Computed values

[HSE06] an N vacancy near the interface of Al2O3 on GaN(0001), 6.2 Å into the GaN from interface 2, the N face, (000-1), of GaN against Al2O3 (remark: one site in one model; a metastable level; this method missed its lab check): (+3/+2) charge transition level above the VBM of GaN = 0.43 eV, (+2/+1) charge transition level above the VBM of GaN = 0.35 eV
[TASK] interstitial H near the SiO₂/GaN(11̄00) interface, 4.6 Å into the amorphous SiO2 from interface 1, bonded to 1 O at charge +1, bonded to 1 Si at charge -1 (remark: one site in one model; a metastable level in HSE06; its depth differs with its charge; the same calculation in HSE06 missed its lab check): (0/-1) charge transition level above the VBM of GaN = 2.34 eV
[HSE06] N vacancy with added 2 H near the interface of pseudomorphic Al0.25Ga0.75N on GaN(0001), 1.6 Å into the GaN from interface 1, the Ga face, (0001), of GaN against Al0.25Ga0.75N (remark: one site in one model; one charge is only metastable; its depth differs with its charge; this method missed its lab check): (+2/+1) charge transition level above the VBM of GaN = -0.17 eV
[TASK] gallium vacancy near the interface of Al₂SiO₅ with the (0001) surface of GaN, 4.1 Å into the GaN from interface 2, the N face, (000-1), of GaN against Al2SiO5, at a site bonded to 4 N (remark: one site in one model; the defect moves or rebonds away from this site; not converged with the cell's size; the same calculation in HSE06 missed its lab check): (+3/+2) charge transition level above the VBM of GaN = 0.30 eV, (+2/0) charge transition level above the VBM of GaN = 0.29 eV
[HSE06] N vacancy near the Si₃N₄/polar-GaN interfaces, 1.4 Å into the GaN from interface 1, the Ga face, (0001), of GaN against Si3N4 (remark: one site in one model; a metastable level; the defect moves or rebonds away from this site; this method missed its lab check): (0/-1) charge transition level above the VBM of GaN = 2.17 eV
[TASK] N vacancy near the interface of Al₀.₅Ga₀.₅N strained in-plane to the GaN(0001) lattice, 3.6 Å into the GaN from interface 2, the N face, (000-1), of GaN against Al0.5Ga0.5N, at a site bonded to 4 Ga (remark: one site in one model; one charge is only metastable; the same calculation in HSE06 missed its lab check): (+3/+1) charge transition level above the VBM of GaN = -0.03 eV, (+2/+1) charge transition level above the VBM of GaN = -0.13 eV
[HISS] O vacancy with added N near the HfO₂/GaN(0001) interface, 0.8 Å into the amorphous HfO2 from interface 1, the Ga face, (0001), of GaN against HfO2 (remark: one site in one model; a metastable level in HSE06; includes a wider rearrangement of the stack; the same calculation in HSE06 missed its lab check): (+1/0) charge transition level above the VBM of GaN = 1.37 eV, (0/-1) charge transition level above the VBM of GaN = 1.56 eV